First-principles data

[BLYP] LiZnPTe4 (space group I-4, no. 82): average electron effective mass = 0.70 mₑ
[revTPSS] Hf2ZrTiO8 (space group I-42m, no. 121), under uniaxial strain of +2% in the [110] direction (remark: doubtful): average electron effective mass = 2.46 mₑ
[DFT (PBEsol)] BST50 (space group I4mm, no. 107), under uniaxial strain of +1% in the [100] direction: average electron effective mass = 0.56 mₑ
[GFN1-xTB (tight binding)] AlB5N3P3 (space group Cm), -1.6% biaxial strain in the (001) plane (remark: doubtful): average electron effective mass = 1.62 mₑ
[PBE+D3(BJ)] Ga2Al4As3Sb3 (space group Cm, no. 8), (100) plane strained biaxially by -0.75%: average electron effective mass = 0.08 mₑ
[BLYP] WHfSi2O8 (space group Imm2, no. 44) (remark: doubtful: the gap is so narrow that the bands may be inverted): average electron effective mass = 1.80 mₑ
[DFT (PBEsol)] In3GaO6 (space group R3): average electron effective mass = 0.17 mₑ
[WC] LiLaSn2O6 (space group Fm-3m, no. 225): average electron effective mass = 0.20 mₑ
[WC] BaCa2PAs (space group P4mm): average electron effective mass = 0.30 mₑ
[DFT (PBEsol)] BaSrPb2O6 (space group Imm2, no. 44): average electron effective mass = 0.45 mₑ
[DFT (PBEsol)] In2GaAlN4 (space group Pm, no. 6): average electron effective mass = 0.10 mₑ
[DFT (PBE)] MgCd2ZnO4 (space group Pm, no. 6): average electron effective mass = 0.14 mₑ
[DFT (PBE)] Li6NI3 (space group I4/m, no. 87): average electron effective mass = 0.31 mₑ
[DFT-LDA] HgCl (space group I4/mmm), +1% biaxial strain in the (100) plane: average electron effective mass = 0.57 mₑ
[GLLB-SC] KSrCO3F (space group P-6m2, no. 187), (0001) plane strained biaxially by +1%: average electron effective mass = 0.65 mₑ
[DFT (PBE)] zirconium silicate (space group Pmc21, no. 26) (remark: doubtful): average electron effective mass = 1.52 mₑ
[DFT (PBE)] YInN2 (space group P-3m1, no. 164): average electron effective mass = 0.31 mₑ
[DFT (PBEsol)] CuAlAsCl (space group R3m, no. 160): average electron effective mass = 0.19 mₑ
[PBE+D3(BJ)] ordered In0.75Ga0.25S (space group P3m1, no. 156): average electron effective mass = 0.16 mₑ
[DFT (PBE)] lithium bromide (space group P63/mmc, no. 194): average electron effective mass = 0.36 mₑ
[r2SCAN meta-GGA] Sc5InN6 (space group P2/m, no. 10): average electron effective mass = 0.32 mₑ
[r2SCAN meta-GGA] KSrZrNbO6 (space group P4/nmm, no. 129) (remark: doubtful): average electron effective mass = 0.46 mₑ
[DFT (PBE)] Pb2ZrTiO6 (space group P4mm), +2% uniaxial strain along [100] (remark: doubtful): average electron effective mass = 0.91 mₑ
[DFT-LDA] SnSiO4 (space group C2), +3% biaxial strain in the (010) plane, other dimensions held: average electron effective mass = 0.63 mₑ
[DFT (PBE)] Sn2ZnS2Se (space group P3m1, no. 156): average electron effective mass = 0.80 mₑ
[PBE+D3(BJ)] BiVC2 (space group R3m, no. 160) (remark: doubtful: the gap is so narrow that the bands may be inverted): average electron effective mass = 0.86 mₑ
[DFT (PBE)] ordered Ge0.25Si0.75O2 (space group P-4m2, no. 115), pressure: 9 GPa: average electron effective mass = 0.60 mₑ
[AM05] InAuS3 (space group Cc, no. 9), (001) plane strained biaxially by -0.75%: average electron effective mass = 0.70 mₑ
[DFT (PBEsol)] Ba2ZrPbO6 (space group P4/mmm): average electron effective mass = 0.20 mₑ
[AM05] BaPbTi2O6 (space group Pmm2) (remark: doubtful: it relaxed to a cell whose proportions differ from the given one's by over 8%): average electron effective mass = 0.70 mₑ
[DFT (PBEsol)] Cu3In2AlO6 (space group P-3m1, no. 164), (10-10) plane strained biaxially by +1%: average electron effective mass = 0.53 mₑ
[DFT (PBE)] ZrPtS2Se2, freestanding sheet, strained +3.2% along both in-plane axes (remark: doubtful: the k-points may have missed a band edge, or a crossing of bands): average electron effective mass = 0.44 mₑ